## lithium tantalum oxide (Li₃Ta₁₂O₃₁) (space group Pm, #6)
DFT (r2SCAN) results
states at the Fermi level: 0.009 per eV per atom

## TaRhPdPt (space group I-4m2)
DFT (r2SCAN) results
states at the Fermi level: 0.55 per eV per atom

## vanadium hydride (VH₂) (space group I4/mmm, #139)
DFT (r2SCAN) results
states at the Fermi level: 0.41 per eV per atom

## Sr₆Ag₂Au intermetallic (space group P2₁/c, #14)
DFT (r2SCAN) results
states at the Fermi level: 0.73 per eV per atom